Calculated properties

- Cu₂CdSiS₂Se₂ in Fmm2, no. 42, at p = 2 GPa: DFT (PBEsol) lowest zone-center optical phonon frequency (negative if imaginary) 43.39 cm-1
- gadolinium scandium oxide Gd₃ScO in Pm-3m, no. 221, (001) biaxial strain, ε_∥ = +2.4%, ε_⊥ = 0: DFT (PBEsol) (remark: not the ground state) lowest zone-center optical phonon frequency (negative if imaginary) 95.98 cm-1